Cr5S8 (space group C2/m), O_S (site 2 of 3), 1 of 16 replaced by PBEsol (remark: not the ground state) => electronic density of states near the Fermi level (within about 0.4 eV) 0.466 states/eV per atom, electron spin polarization in an energy window around EF 67.34 %, cell spin magnetic moment 27.87 μB, highest spin moment of any atom 2.743 μB
CaSi2 (space group I4_1/amd), Sr_Ca, 1 of 18 replaced by r2SCAN+D3(BJ)-ATM => electronic density of states near the Fermi level (within about 0.4 eV) 0.261 states/eV per atom
La8As3Se5 (space group R-3m), I substituting for Se (site 1 of 3), 1 in 10 by HSE06 => electronic density of states near the Fermi level (within about 0.4 eV) 0.389 states/eV per atom
Sr2CaPt7Si2 (space group C2/m), V_Si[0], supercell of 36 atoms by HSEsol => electronic density of states near the Fermi level (within about 0.4 eV) 0.256 states/eV per atom
Hf2ZrAgN (space group P4/mmm) by vdW-DF => electronic density of states near the Fermi level (within about 0.4 eV) 0.568 states/eV per atom
PtAg2Cu3 (space group Pmmm) by HISS => electronic density of states near the Fermi level (within about 0.4 eV) 0.243 states/eV per atom
Sr2Pd3InGe4 (space group P-4m2) by PBEsol => electronic density of states near the Fermi level (within about 0.4 eV) 0.423 states/eV per atom
Ba4PdSeI2 (space group P2/m) by PBEsol => electronic density of states near the Fermi level (within about 0.4 eV) 0.719 states/eV per atom
RuPtNi2Al4 (space group P4/mmm), Au_Ni (site 1 of 2), 1 of 8 replaced by r2SCAN => electronic density of states near the Fermi level (within about 0.4 eV) 0.370 states/eV per atom
BaAu2AgGa (space group I-4m2) by r2SCAN => electronic density of states near the Fermi level (within about 0.4 eV) 0.403 states/eV per atom
Rh3Pt5 (space group I4/mmm), Zn substituting for Pt (next to 8 Pt and 4 Rh), 20% Zn by PBEsol => electronic density of states near the Fermi level (within about 0.4 eV) 1.060 states/eV per atom
RuCo2Cu (space group P4/mmm), Co_Ru[0], supercell of 32 atoms by PBEsol => electronic density of states near the Fermi level (within about 0.4 eV) 1.237 states/eV per atom, electron spin polarization in an energy window around EF -35.14 %, cell spin magnetic moment 37.36 μB, highest spin moment of any atom 1.785 μB
Zn2Pt16Si9 (space group P1), large pair separation by HSE06 => electronic density of states near the Fermi level (within about 0.4 eV) 0.184 states/eV per atom
Be12Nb (space group I4/mmm) by optB88-vdW => electronic density of states near the Fermi level (within about 0.4 eV) 0.199 states/eV per atom
Na2Ba6PN (space group P-3m1) by WC => electronic density of states near the Fermi level (within about 0.4 eV) 0.982 states/eV per atom
Co2FeAl (space group Fm-3m), Ag substituting for Fe, 1 in 8 by MVS => electronic density of states near the Fermi level (within about 0.4 eV) 0.580 states/eV per atom, electron spin polarization in an energy window around EF -40.87 %, cell spin magnetic moment 40.91 μB, highest spin moment of any atom 3.004 μB
ZrMoS4 (space group P-3m1), S_i[0], supercell of 48 atoms by HSE06 (remark: doubtful: the cells may differ in a second way, such as a distortion that only some of them made, so their differences needn't come from the stated change) => electronic density of states near the Fermi level (within about 0.4 eV) 0.195 states/eV per atom
Ti2AlO (space group P6_3/mmc), Ti_Al[0], supercell of 32 atoms by SCAN+rVV10 => electronic density of states near the Fermi level (within about 0.4 eV) 0.537 states/eV per atom
Zr2Si (space group P31m) by HSE06 => electronic density of states near the Fermi level (within about 0.4 eV) 0.520 states/eV per atom
TiSn3SAsSe6 (space group Cm), far pair by r2SCAN+D3(BJ) => electronic density of states near the Fermi level (within about 0.4 eV) 0.286 states/eV per atom
Sr2PdSn3 (space group Fmmm), Pt_Pd, 1 of 4 replaced by rSCAN => electronic density of states near the Fermi level (within about 0.4 eV) 0.414 states/eV per atom
RhAu2Bi4 (space group C2/m), neutral Rh-on-Au antisite (next to 2 Au and 6 Bi), 28-atom cell by PBEsol => electronic density of states near the Fermi level (within about 0.4 eV) 0.490 states/eV per atom
PuNTe (space group P4/nmm), V_Pu[0], supercell of 24 atoms by LDA => electronic density of states near the Fermi level (within about 0.4 eV) 1.703 states/eV per atom, electron spin polarization in an energy window around EF 61.89 %, cell spin magnetic moment 23.42 μB, highest spin moment of any atom 3.401 μB
AuCu3 (space group Pmmm), Pd substituting for Au, 1 in 8 by HSE06 => electronic density of states near the Fermi level (within about 0.4 eV) 0.230 states/eV per atom
B2 TiRu (space group Pm-3m) by LDA => electronic density of states near the Fermi level (within about 0.4 eV) 0.300 states/eV per atom
Nb2WCrC2 (space group P4mm), C_i[0], supercell of 24 atoms by LAK => electronic density of states near the Fermi level (within about 0.4 eV) 0.470 states/eV per atom
ZrSi2 (space group C2/c), Mn_Zr, 1 of 10 replaced by HSE06 => electronic density of states near the Fermi level (within about 0.4 eV) 0.175 states/eV per atom, electron spin polarization in an energy window around EF 4.78 %, cell spin magnetic moment 4.312 μB, highest spin moment of any atom 4.087 μB
FePdTe4 (space group P2/m) by TM => electronic density of states near the Fermi level (within about 0.4 eV) 0.667 states/eV per atom, electron spin polarization in an energy window around EF -27.19 %, highest spin moment of any atom 0.611 μB
Ta2WCN2 (space group P1) by HSE06 => electronic density of states near the Fermi level (within about 0.4 eV) 0.109 states/eV per atom
Ba3Rh4Sn4 (space group I-42m), Ga substituting for Sn, 1 in 12 by HSE06 => electronic density of states near the Fermi level (within about 0.4 eV) 0.468 states/eV per atom
La4GeAs2 (space group I-42d), P_As, 1 of 8 replaced by LDA => electronic density of states near the Fermi level (within about 0.4 eV) 0.774 states/eV per atom
Hf3Te (space group P1), S_Te, 1 of 8 replaced by PBEsol => electronic density of states near the Fermi level (within about 0.4 eV) 0.678 states/eV per atom